First-principles data

TM gives a (11-20)-oriented surface of B3Ir in P6_3/mmc, No. 194 (7.3 Å thick film) a work function of 5.30 eV.

BLYP gives a (001)-oriented surface of CoF4Rb2 in I4/mmm, No. 139 (20.5 Å thick film) a work function of 2.08 eV.

PBEsol predicts that the (110) surface of CaMgAu2 in P4/mmm (12.1 Å film) has a work function of 3.42 eV.

PBEsol predicts that a (111)-oriented slab of Sn3Y (~11 Å thick, outermost Sn replaced by Pb) has a work function of 3.78 eV.

PBEsol gives a (100) film of Mo2CoB2 (about 11 Å thick) a work function of 4.53 eV.

r2SCAN predicts that a (110)-oriented surface of CuIrPdTi in F-43m, No. 216 (10.7 Å thick film) has a work function of 4.64 eV.

HSE06 gives the (100) surface of MoP2 in Cmc21 (7.8 Å film) a work function of 4.16 eV.

r2SCAN predicts that a (110)-oriented surface of Co4NiRu in Amm2, No. 38 (4.3 Å thick film) has a work function of 4.49 eV.

r2SCAN predicts that a (001)-oriented surface of InPd2 in Pnma, No. 62 (4.1 Å thick film) has a work function of 4.47 eV.

HSE06 gives a (10-10)-oriented surface of GaMgSc in P6_3/mmc, No. 194 (16.4 Å thick film) a work function of 3.89 eV.

PBEsol predicts that a (11-20)-oriented surface of ScZn2 in P6/mmm, No. 191 (6.4 Å thick film) has a work function of 4.23 eV.

PBEsol predicts that a (0001)-oriented slab of Ag3MgZn3 (thickness ≈ 9 Å, indices referred to the ordered cell, Cu substituted for the outermost Ag) has a work function of 4.41 eV.